Computed values

crystal  space group  system  functional  remark  result
Si2N2O  Cmc21  Al on Si's site next to O on N's site, charge -1, spin 1/2, about C1 symmetry, nucleus: O with 2 Si at 1.62 to 1.63 Å, 1.62 Å from the atom with the most spin  PBEsol on HSE06 geometries  this charge is never the stable one  isotropic ¹⁷O HFCC -36.6 MHz; axial component of the ¹⁷O hyperfine tensor, (A∥ − A_iso)/2 -13.9 MHz; electric quadrupole interaction constant eQV_zz/h of O-17 -4.27 MHz; spin density integrated over the atom's Voronoi cell 0.090 electrons
amorphous In-Ga-Zn-O (In:Ga:Zn = 4:1:1)  -  In atom (bonded to 6 O at 2.11 to 2.33 Å), defect-free, melt-quenched sample 5  DFT-r2SCAN  such values missed their lab check, which had only other elements; a learned potential made the glass; the sign means little, as η is near 1  ¹¹⁵In quadrupolar coupling constant C_Q -90 MHz; electric field gradient asymmetry parameter 0.95
polar orthorhombic (Pca21) ZrO2 with Ga on 6.25% of the cation sites and compensating vacancies on 1.56% of the O sites  -  (001) film at -3% biaxial strain, one quasi-random Zr30Ga2O63 cell, uniform polarization reversal through the tetragonal structure  DFT-r2SCAN  not checked against measurements  polarisation switching barrier 55.3 meV per formula unit; total energy change on polarization reversal with the dopant configuration frozen 39.2 meV per formula unit; Ps = ΔP/2 along the c axis 53.2 μC cm⁻²
the aqueous cleavage of the Ge-H bond of GeH2(GeH3)-H (a cluster model of germanium) by HF with H3O⁺  -  3 further explicit waters, etchant at 1 mol/L, its parts already together, direct path with no adduct  LC-ωPBE-D3(BJ)/SMD//B3LYP-D4  this method missed its lab check  reactant-complex free energy at 25 °C, referenced to the free reactants 28.3 kJ mol⁻¹; free energy barrier measured from the isolated reactants at 25 °C for forming Ge–F and breaking Ge–H with 3 H transfers 137.9 kJ mol⁻¹; ΔG(separated reactants → product complex) at 25 °C 15.1 kJ mol⁻¹
unpassivated tetragonal W2N(001) slab with the β-Mo2N structure  -  ordered monolayer of the thiol C4H10S (R-SH → RS* + ½ H2, R = butyl)  rev-vdW-DF2  not checked against measurements; the uncoated surface has a lower, rebuilt form; a small difference, which magnifies errors  reaction energy ΔEr per molecule inserted into the monolayer (from 3.64 to 5.46 molecules/nm², negative if downhill) -2.5 eV
gaseous CH2  -  name: methylene  binary-encounter-Bethe (BEB) theory on G0W0 levels//ωB97X-D3(BJ)  not checked against measurements  ⟨σ_ion v⟩ for Maxwellian electrons at kT_e = 2 eV 7.1e-17 m³/s; ⟨σ_ion v⟩ for Maxwellian electrons at kT_e = 3 eV 5.9e-16 m³/s; ⟨σ_ion v⟩ for Maxwellian electrons at kT_e = 5 eV 3.9e-15 m³/s; ⟨σ_ion v⟩ for Maxwellian electrons at kT_e = 10 eV 2e-14 m³/s
4H-SiC  P63mc  F on C's site next to a vacancy of C, on the hexagonal site of C and the quasi-cubic site of C, net spin 1 μB at charge +2 and 0 μB at charge +1, in a metastable form at charge +2  DFT-HSE06  it has rearranged away from the named sites; such barriers missed their lab check, and real ones can be far lower  ΔEb for e⁻ capture (Marcus), initial charge state +2 1.39 eV; Marcus-theory energy barrier to hole capture, initial charge +1 0.00 eV
anatase TiO2  I41/amd  Y on Ti's site next to interstitial H, charge +1, spin 1/2, about Cs symmetry  DFT-HSE06  a lower, rearranged state exists  total hydrogen spin population 0.00 electrons; total oxygen spin population 1.05 electrons; total titanium spin population -0.05 electrons; total yttrium spin population 0.00 electrons